HSE06 gives Hf2GaO (Cm) a D(E) averaged from about 0.4 eV below to about 0.4 eV above E_F of 0.460 states/eV per atom. PBEsol gives Ti2CoGa3 (P4/mmm) a D(E) averaged from about 0.4 eV below to about 0.4 eV above E_F of 0.733 states/eV per atom, a spin polarisation of the electronic states near the Fermi level of -4.36 %, a highest zone-center phonon frequency of the computed cell of 303.7 1/cm and a max. atomic spin moment m_s of 0.378 μB. SCAN+rVV10 predicts that ScZrNi2 (Cmmm) has a D(E) averaged from about 0.4 eV below to about 0.4 eV above E_F of 0.815 states/eV per atom. optB86b-vdW predicts that NbW4Mo (Amm2) has a D(E) averaged from about 0.4 eV below to about 0.4 eV above E_F of 0.462 states/eV per atom. HISS predicts that ordered Ba0.25Ca0.75Sn2 (R32) has a D(E) averaged from about 0.4 eV below to about 0.4 eV above E_F of 0.169 states/eV per atom. HSE12 predicts that YZrAs (I4/mmm) has a D(E) averaged from about 0.4 eV below to about 0.4 eV above E_F of 0.665 states/eV per atom. r²SCAN gives BaAgSn (C2) a D(E) averaged from about 0.4 eV below to about 0.4 eV above E_F of 0.328 states/eV per atom. r²SCAN gives BaNbP2O8 (C2/m) (+2.25% uniaxial strain along [100]) (remark: doubtful: a missing or small moment may come from starting with too little spin, or none) a D(E) averaged from about 0.4 eV below to about 0.4 eV above E_F of 0.440 states/eV per atom.